First-principles data

1. Ti2AlC (#194), diffusion of interstitial Cu: PBEsol on r2SCAN geometries (remark: not checked against measurements) barrier to migration parallel to the (001) plane 0.63 eV, Em (3D), upper bound 6.60 eV, highest saddle-point energy along the Cu diffusion path relative to bulk Cu 0.94 eV
2. Ba-doped polar orthorhombic Hf0.5Zr0.5O2 (Pca2₁) with Ba on 3.12% of cation sites and charge-compensating vacancies on 1.56% of O sites, (111) film at -2% biaxial strain, one quasi-random Zr16Hf15BaO63 cell, single domain, axis 1 the long one and 3 along the polarization as counted from fluorite: r²SCAN (remark: not checked against measurements) elastic stiffness constant C44 90 GPa, elastic stiffness constant C55 90 GPa, elastic stiffness constant C66 123 GPa
3. free pair of neutral zinc and gold atoms, lowest electronic state found, head-on collision, by centre-of-mass energy: scalar-relativistic CCSD(T) (remark: not checked against measurements) r_min at 1 eV 1.932 Å, r_min at 3 eV 1.816 Å, r_min at 10 eV 1.621 Å, r_min at 30 eV 1.401 Å, r_min at 100 eV 1.141 Å
4. vapor-phase elimination of atomic F from NbF4 to give NbF3: ωB97M-V//ωB97X-D3(BJ) (remark: not checked against measurements; a ground state's spin is unsure) BDE at 0 K 5.69 eV
5. bixbyite In2O3 (Ia-3), N on O's site next to a vacancy of In, charge +2, C1 symmetry, local vibrational mode: the highest of 3 found about its light atoms: r²SCAN (remark: the defect has a further local mode, which wasn't calculated) fractional contribution of the defect's nitrogen atom to the kinetic energy of the mode 0.50, modal KE fraction (O neighbour, 1.25 Å from defect N) 0.35, modal KE fraction (O neighbour, 1.27 Å from defect N) 0.15, angle between ⟨111⟩ and the displacement of the defect N atom 12 deg
6. alpha-Al2O3, substitutional Cl on the O site neighboring interstitial O (Cl_O–O_i), in its lowest form at each charge: HSE (remark: not checked against measurements) ΔE^f (q = -1, EF = Ev, hydrostatic, ΔV/V0 = -1.5%) 523 meV, ΔE^f (q = -1, EF = Ev, hydrostatic, ΔV/V0 = +1.5%) -517 meV, formation energy at -2% (001) biaxial strain relative to the unstrained crystal, charge state -1, Fermi level at the valence band maximum 1132 meV, formation energy at +2% (001) biaxial strain relative to the unstrained crystal, charge state -1, Fermi level at the valence band maximum -1331 meV, formation enthalpy change of the defect in charge state -1 with uniaxial loading along [100] to -1% strain, preferred orientation, Fermi energy at the valence-band edge 190 meV, formation enthalpy change of the defect in charge state -1 with uniaxial loading along [100] to +1% strain, preferred orientation, Fermi energy at the valence-band edge -241 meV
7. InP, Mo interstitial (Mo_i): r2SCAN+rVV10 with HSE06 band edges (remark: a lower state may be missing; such peaks were too low in GaN) luminescence peak if a centre of charge +2 captures an electron radiatively 0.64 eV
8. the gas-phase dissociative electron attachment e⁻ + GeMe2(OMe)2 → GeMe2(OMe) + OCH3⁻: ωB97M-V//ωB97X-D3(BJ) (remark: not checked against measurements) 0 K thermochemical threshold energy 2.54 eV
9. pristine Rh(111), Cl atom (in Cl5W; bonded to W, and to Rh of the surface; one of 3 alike) of reacted WCl6 (split into Cl5W (on Rh) and Cl (on Rh)), coverage 1.01 per nm²: r2SCAN+rVV10 (remark: other products may be lower) d(Cl–W) 2.40 Å, distance from adsorbate Cl to the bonded surface Rh atom 2.37 Å, height above the topmost non-hydrogen atom of the adsorbate-free surface 2.5 Å
10. monoclinic HfO2 (P21/c), Se on O's site, on the O site with 4 Hf neighbours at a mean 2.20 Å, net spin 0 μB at charge +4 and 1 μB at charge +3, in a metastable form at charge +3: HSE (remark: it has rearranged away from the named sites; one charge is never the lowest (negative U); such barriers missed their lab check, and real ones can be far lower) electron capture barrier from Marcus theory (initial charge state +4) 0.13 eV
11. reaction FeCl(CO)(g) + e⁻ → Fe(CO)⁻(g) + Cl(g): PBE0-D3(BJ)//ωB97X-D3(BJ) (remark: not checked against measurements) 0 K thermochemical threshold energy 3.98 eV
12. H interstitial close to the Si(001)/HfO2 interface, 0.9 Å into the Si from interface 1, the upper (001) face of Si against HfO2, bonded to 1 O at charge +1, bonded to 1 Si at charge -1: HSE (remark: one site in one model; this method missed its lab check) Fermi-contact term A_iso for Si-29, atom of highest spin density, q = 0 -89.4 MHz